Simulation summary

Formula  Space group  System  Functional  Remark  Ionization energy [eV]  lab value
6H-lead diiodide  -  ultrathin sheet, number of layers: 3  r2SCAN+D3(BJ)  -  6.5  -
BSe (boron monoselenide)  -  neutral V_Se center in a sheet, 36-site supercell  HSE06  -  4.7  -
AgBO₂ (silver metaborate)  #15  (100)-oriented surface, slab thickness = 8.7 Å  HSE06  -  7.2  -
NaCl (table salt)  -  (001)-oriented surface, slab thickness = 14.0 Å  PBEsol  -  6.7  NaCl (Fm-3m): ionisation energy 8.54 eV (photoelectric threshold)
TaO₂ (tantalum dioxide)  #14  (010)-oriented surface, slab thickness = 7.2 Å  r2SCAN+D3(BJ)-ATM  -  4.4  -
(100)-oriented CaPtH₄ surface  #71  slab thickness = 3.9 Å  HSE06  -  6.7  -
AuCoF₆  #2  ultrathin sheet, number of layers: 2  rVV10  -  8.3  -
AuInTe₂  -  neutral Te_In center in a sheet, 32-site supercell  r2SCAN+D3(BJ)  -  5.0  -
Hf₂ZrSnS₈  #12  ultrathin sheet, number of layers: 2  r2SCAN+D3(BJ)-ATM+SOC  -  6.8  -
ordered InTe₀.₅Se₀.₅  #164  ultrathin sheet, 1L  HSEsol  doubtful  5.9  -
ordered W₀.₅Mo₀.₅S₂  -  ultrathin sheet  HSE06  -  6.3  -
Cs2AuH5  I4mm  (100) surface, 15.5 Å film  WC  -  3.1  -
CsLuTe2  P63/mmc  (11-20) surface, 11.0 Å film  r2SCAN  -  4.2  -
EuI₂ (europium diiodide)  #62  (001)-oriented surface, slab thickness = 8.2 Å  HISS  -  6.1  -
Cd₂HgTe₃  -  (100)-oriented slab, t_film ≈ 14 Å, surface ∥ parent {11-20}_hex, S replacing the outermost Te  PBEsol+D3  -  5.5  -
KNaCdSnS4  I-4  (100) surface, 13.9 Å film  r2SCAN+rVV10  -  6.3  -
Bi₂SbGaTe₆  -  ultrathin sheet  PBEsol  -  5.0  -
(111)-oriented Ba₂OsH₆ surface  #225  slab thickness = 9.2 Å  PBEsol  -  2.7  -
PbZrF₆ (lead hexafluorozirconate)  -  (110)-oriented slab, ≈9 Å thick, F → Br substitution at the outermost F sites  LDA  -  7.2  -
CdCN₂ (cadmium cyanamide)  #166  (10-10)-oriented surface, slab thickness = 6.1 Å  HSE06  -  5.9  -
RbNaHg2Br6  R-3  (11-20) surface, 10.7 Å film  HSE06  -  7.5  -
Ga₂SnI₆  #146  ultrathin sheet, 1L  MS0  -  6.1  -
GaTaO4  Pbcn  (010) surface, 17.4 Å film  r2SCAN+D3(BJ)  -  7.3  -
(11-20)-oriented TiSi₂C₃ surface  #156  slab thickness = 9.4 Å  HSE06  -  5.1  -